First-principles data

Task: estimate the r2SCAN+rVV10 result for a single ruthenium adatom on platinum (111) subjected to 1.5% in-plane biaxial compression.
Answer: shortest distance to an Pt atom at the most stable adsorption site 2.48 Å, adsorption height at the most stable site, measured from the clean surface's topmost atom 1.87 Å, QTAIM (Bader) charge at the minimum-energy site 0.55 e, absolute Hirshfeld spin moment of the adatom at its most stable site 2.83 Bohr magnetons and ΔE_hcp-fcc 0.077 eV